Crystal & System & Method & Remark & Fermi contact coupling A$_{iso}$ of ¹⁷O [MHz] & ¹⁷O hyperfine principal value (smallest in magnitude) [MHz] & ¹⁷O hyperfine principal value (intermediate in magnitude) [MHz] & ¹⁷O hyperfine tensor eigenvalue of greatest magnitude [MHz] \\
\hline
a-InGaZnO$_{4}$ (low density, 5.53 g/cc) & O atom (neighbours Ga at 1.88 Å (which has 3 O), Ga at 1.89 Å (4 O), In at 2.20 Å (5 O); 2.45 Å from the defect) at an O vacancy (charge +1; the missing O was bonded to 2 In and 2 Ga; nearest metals Ga at 1.9 Å, In at 2.1 Å, Ga at 2.5 Å, In at 2.6 Å and Ga at 3.4 Å) & HSE06 on r2SCAN geometries & not checked against measurements; a learned potential made the glass; this form is never the stable one in HSE06 & -45.4 & -36.1 & -36.4 & -63.6 \\
amorphous phase of In-Ga-Zn-O with 3:2:1 cation stoichiometry & O atom (neighbours Ga at 1.96 Å (which has 5 O), Ga at 1.97 Å (5 O), In at 2.21 Å (4 O), In at 2.28 Å (6 O); 3.82 Å from the defect) at an O vacancy holding one H (charge 0; as H on metal; the missing O was bonded to 1 In, 1 Ga and 1 Zn; nearest metals Ga at 1.9 Å, In at 2.0 Å, Zn at 2.3 Å, In at 2.8 Å and Ga at 3.0 Å) & LAK on r2SCAN geometries & not checked against measurements; a learned potential made the glass; it may ionize in a larger cell; this form is never the stable one in HSE06 & -67.7 & -57.5 & -57.7 & -87.9 \\
a-Ga-Zn-O (cation ratio Ga:Zn = 5:1) & O atom (neighbours Ga at 1.89 Å (which has 3 O), Ga at 1.95 Å (4 O), Ga at 1.97 Å (6 O), Zn at 2.04 Å (4 O); 2.46 Å from the defect) at an O vacancy (charge +1; the missing O was bonded to 3 Ga and 1 Zn; nearest metals Ga at 1.7 Å, Ga at 2.1 Å, Ga at 2.1 Å, Zn at 2.7 Å and Ga at 3.5 Å) & r2SCAN & not checked against measurements; a learned potential made the glass; this form is never the stable one in HSE06 & -56.0 & -45.6 & -45.7 & -76.7 \\
amorphous In-Ga oxide (In:Ga = 1:1) & O atom (neighbours Ga at 2.06 Å (which has 4 O), In at 2.12 Å (6 O), In at 2.27 Å (5 O), In at 2.29 Å (7 O); 3.04 Å from the defect) at an O vacancy (charge +1; the missing O was bonded to 1 In and 2 Ga; nearest metals Ga at 1.7 Å, Ga at 1.8 Å, In at 2.5 Å, In at 3.5 Å and In at 3.8 Å) & LAK on r2SCAN geometries & not checked against measurements; a learned potential made the glass; this form is never the stable one in HSE06 & -46.0 & -36.4 & -36.5 & -65.2 \\
amorphous phase of In-Ga-Zn-O with 1:2:1 cation stoichiometry & O atom (neighbours Ga at 1.86 Å (which has 5 O), Zn at 1.96 Å (4 O), In at 2.29 Å (5 O); H at 2.18 Å; 2.18 Å from the defect) at interstitial H (charge 0; as H on metal; nearest metals Zn at 1.9 Å, Ga at 2.7 Å, Ga at 3.0 Å, Ga at 3.2 Å and Zn at 3.4 Å) & LAK on r2SCAN geometries & a learned potential made the glass; the structure isn't a minimum in HSE06; this form is never the stable one in HSE06 & -77.0 & -49.0 & -49.0 & -132 \\
a-Ga-Zn-O (cation ratio Ga:Zn = 1:1) & O atom (neighbours Ga at 1.87 Å (which has 3 O), Ga at 1.93 Å (5 O), Zn at 2.10 Å (4 O), Zn at 2.21 Å (5 O); 2.3 Å from the defect) at an O vacancy (charge +1; the missing O was bonded to 1 Ga and 2 Zn; nearest metals Ga at 1.8 Å, Zn at 2.1 Å, Zn at 2.2 Å, Ga at 2.9 Å and Ga at 3.3 Å) & r2SCAN & not checked against measurements; a learned potential made the glass; this form is never the stable one in HSE06 & -77.0 & -59.0 & -59.0 & -113 \\
a-Ga-Zn-O (cation ratio Ga:Zn = 2:1) & O atom (neighbours Ga at 1.82 Å (which has 3 O), Zn at 1.89 Å (4 O), Ga at 1.95 Å (5 O); 3.1 Å from the defect) at an O vacancy holding one H (charge 0; as H on metal; the missing O was bonded to 3 Ga; nearest metals Ga at 1.7 Å, Ga at 1.7 Å, Ga at 2.0 Å, Ga at 3.3 Å and Zn at 3.4 Å) & HSE06 on r2SCAN geometries & not checked against measurements; a learned potential made the glass; this form is never the stable one in HSE06 & -61.3 & -46.1 & -46.4 & -91.4 \\
amorphous phase of In-Ga-Zn-O with 1:3:2 cation stoichiometry & O atom (neighbours Ga at 1.89 Å (which has 3 O), Ga at 1.91 Å (4 O), Zn at 2.07 Å (4 O), In at 2.48 Å (6 O); 3.22 Å from the defect) at an O vacancy (charge +1; the missing O was bonded to 2 Ga and 1 Zn; nearest metals Ga at 1.7 Å, Zn at 2.9 Å, Ga at 3.0 Å, Ga at 3.1 Å and Ga at 3.3 Å) & r2SCAN & not checked against measurements; a learned potential made the glass; this form is never the stable one in HSE06 & -52.5 & -42.6 & -42.7 & -72.3 \\